Computed values

Compound	Symmetry	Theory	Remark	Energy of mixing from LiGaSe2 and LiAlSe2 in the P-4m2 structure [meV/atom]
tetragonal lithium aluminum gallium selenide Li2AlGaSe4	P-42m	r2SCAN	-	0.846
tetragonal lithium aluminum gallium selenide Li4AlGa3Se8	I-4m2	MS-B86bl	doubtful: it includes the strain energy of another functional's geometry	0.433